With PBEsol on r2SCAN+rVV10 geometries, we obtain for a polar o-phase (Pca21) ZrO2 (001) film with 6 layers of metal ions and vacuum on both sides (P along [001], 1×2 supercell, 2 each of OH⁻ on the (+) polar surface and H⁺ on the (−) polar surface, Zr-site doping with 1 Mg plus 1 O vacancy per 53 Å² supercell, Mg in cation layer 1 counted from the (−) surface) (remark: the same calculation in r2SCAN+rVV10 missed its lab check; the doped film is only metastable with the dopants in the middle; includes a rearrangement of a face with the dopants in the middle) an energy of segregation from the centre of the film (negative if favourable) of -0.635 eV per Mg.